DFT results

Crystal & System & Theory & Product-state bond length of the newly formed Si–Ge bond [Å] & Product-state bond length of the newly formed Cl–Sn bond [Å] \\
\hline
2×1-reconstructed Ge(001), otherwise H-terminated & reaction SiHCl3(g) → SiHCl2* + Cl* (dissociative adsorption; SiHCl2 goes to the Ge atom and Cl to the Sn atom) at neighbouring atoms of two dimers in one row (bare Ge and bare Sn), 2.56 nm² surface cell & r²SCAN+rVV10 & 2.37 & 2.37 \\